Calculated properties

## amorphous In-Ga-Zn-O (In:Ga:Zn = 1:2:1), O atom (bonded to 1 In, 1 Ga and 1 Zn; 3.28 Å from the defect) at interstitial H (charge -1; as H on metal; nearest metals Ga at 1.6 Å, Zn at 2.1 Å, In at 2.8 Å, Zn at 3.0 Å and Zn at 3.2 Å)
DFT (r2SCAN) results
remark: not checked against measurements; a learned potential made the glass; usually not the lowest form at this charge; without the cell's charged background, about 0.2 eV higher per unit of positive charge; with the core hole its sign may differ
O 1s binding energy shift in the initial-state approximation, relative to the O mean in the pristine film: -0.41 eV
O 1s binding energy shift without final-state effects, relative to the same atom in the absence of the defect: -0.07 eV

## amorphous In-Zn-O with In:Zn = 1:5, O atom (bonded to 2 In and 2 Zn at 1.98 to 2.18 Å), defect-free, quenched sample 4
LAK on r²SCAN geometries results
remark: such values missed their lab check; a learned potential made the glass
¹⁷O NMR quadrupolar coupling parameter C_Q: 2.58 MHz

## β-Ga2O3 in C2/m, Hf on Ga's site next to interstitial O, charge 0, spin 1/2, on the Ga site with 6 O at a mean 2.00 Å, about C1 symmetry, nucleus: O with 3 Ga at 1.84 to 1.94 Å, 2.2 Å from the atom with the most spin
hybrid DFT (HSE06) results
remark: this charge is never the stable one
¹⁷O A-tensor eigenvalue of smallest magnitude: -22.7 MHz
¹⁷O principal hyperfine coupling constant (middle by magnitude): -23.3 MHz
¹⁷O A-tensor eigenvalue of largest magnitude: -90.4 MHz
core contribution to the ¹⁷O Fermi contact term: 18.6 MHz

## hydroxylated m-HfO2(-111) slab with 2.3 singly coordinated and 2.3 bridge-bonded OH groups per nm² of surface, surface O atom (bonded to 3 Hf, and to Zr of the adsorbate; 1.1 Å below the adsorbate-free surface's top heavy atom) beside the adsorbed product of the step O-H* + ZrCp(NMe2)3 → O-Zr(C5H5)(NMe2)2* + HNMe2, coverage 0.76 per nm²
HSE06 ΔSCF on r²SCAN+rVV10 geometries results
remark: its lab check passed, but had no case like this; the product may have lower forms
EB(O 1s) (adsorbate-free surface E_vac = 0, calibrated to one experimental line): 535.13 eV
XPS chemical shift of O 1s from the substrate component: -0.07 eV

## amorphous Ga-Zn oxide (Ga:Zn = 5:1), Zn atom (bonded to 5 O; 3.25 Å from the defect) at interstitial H (charge +1; as a hydroxyl; nearest metals Ga at 2.5 Å, Ga at 2.5 Å, Ga at 2.8 Å, Zn at 3.1 Å and Zn at 3.3 Å)
HSE06 on r²SCAN geometries results
remark: such values missed their lab check; a learned potential made the glass
⁶⁷Zn NMR quadrupolar coupling parameter C_Q: 19.6 MHz

## Si2N2O in Cmc21, B on Si's site next to P on Si's site, charge -1, spin 1/2, about C1 symmetry, nucleus: P with 1 O at 1.65 Å and 3 N at 1.68 to 1.74 Å, part of the defect and with the most spin
DD-PBE0 on HSE06 geometries results
remark: this charge is never the stable one; the isotropic part lacks core polarization
³¹P Fermi contact hyperfine constant: 1614 MHz
anisotropic part of the ³¹P hyperfine tensor, (A∥ − a_iso)/2: 125 MHz

## amorphous In-Ga-Zn-O (In:Ga:Zn = 3:2:1), Ga atom (bonded to 4 O; 3.84 Å from the defect) at an O vacancy with one H 2.9 Å away (charge -1; as H on metal; the missing O was bonded to 1 In, 1 Ga and 2 Zn; the metals nearest to the vacant site are Ga at 1.7 Å, In at 1.9 Å, Zn at 2.2 Å, Zn at 2.3 Å and In at 3.6 Å)
HSE06 on r²SCAN geometries results
remark: such values missed their lab check; a learned potential made the glass; it may ionize in a larger cell; metals trap two of the electrons, and in HSE06 such forms are almost never as stable as charge +1
C_Q (e²qQ/h) of ⁷¹Ga: 13.7 MHz

## P-doped Σ7 (321)[-111] symmetric tilt grain boundary in fcc Cu, one solute atom per 0.96 nm²
DFT-PBEsol results
remark: only its sign in r2SCAN was checked against measurements
Rice-Wang change in work of separation per solute atom, solute at its most stable site on either fracture surface (negative if embrittling): -0.51 eV

## am-InGaZnO4 with a surface OH concentration of 6.9 per nm², surface O atom (bonded to Zn and Ga, and to Sn of the adsorbate; 0.5 Å below the adsorbate-free surface's top heavy atom) beside the adsorbed product of the step O-SnMe(NMe2)2* + H2O → O-SnMe(NMe2)(OH)* + HNMe2 (earlier: SnMe(NMe2)3 binds at O-H and loses NMe2 as HNMe2), coverage 0.86 per nm²
HSE06 ΔSCF on r²SCAN+rVV10 geometries results
remark: its lab check passed, but had no case like this; one small patch, and a learned potential made the glass; the surface is metastable, as it has a lower form; the product may have lower forms
EB(O 1s) (adsorbate-free surface E_vac = 0, calibrated to one experimental line): 534.95 eV
XPS chemical shift of O 1s from the substrate component: 0.42 eV

## rutile (titanium(IV) oxide), point defect Tc_Ti, net spin 3 μB at charge -2 and 4 μB at charge -3
HISS results
remark: a lower electronic state was found; the carrier changes its orbital on the way; depends on the cell's size; from an extrapolated curve; such barriers missed their lab check, and real ones can be far lower
electron capture barrier Eb (classical, CCD, initial charge state q = -2): 0.01 eV

## Be-substituted AlP (F-43m, 3.12% Be occupancy on the Al site, 7.6×10²⁰ cm⁻³), periodic array of neutral dopants, at the undoped r2SCAN lattice, no spin-orbit coupling
TASK on r²SCAN geometries results
remark: not checked against measurements
rigid-band EV − EF of the undoped host at the same hole density: 0.132 eV
density of states at the Fermi energy for a rigid-band model of the pristine host with equal hole density: 8.3e+21 per eV per cm³

## In-doped Zn2SnO4 (P4122) with 3.12% of the Zn sites substituted (7.7×10²⁰ cm⁻³), periodic array of neutral dopants, site beside 6 O, at the undoped r2SCAN lattice, site symmetry 2, no spin-orbit coupling
DFT (r2SCAN) results
remark: the same calculation in HSE06 missed its lab check; another form is close in energy, and other methods may prefer it
calculated Δ(EC − EV) on doping for the host-like band edges: -0.046 eV